We ran PBEsol on Pb3TiO5 (space group I4/mcm) and found that its harmonic mean of the directional hole effective masses is 0.524 m0.
We ran HSE06@PBE on hexagonal C₇GeSi₄ (space group P-6, No. 174) (+1.5% shear strain between [11-20] and [1-100]) and found that its calculated Eg is 0.8 eV.
In the lab, ZnSiAs2 (I-42d) shows a formation enthalpy of -92.9 kJ/mol. When rhombohedral zinc silicon arsenide (space group R3m, No. 160) is calculated with PET-OMat-S (machine-learned potential), the E_f is -0.1 eV atom⁻¹.
We ran r²SCAN on monoclinic gold chromium ruthenium oxide (AuCr₂RuO₄) (space group C2/m, No. 12) (remark: not the ground state) and found that its total magnetic moment per atom is 1.0 μB/atom.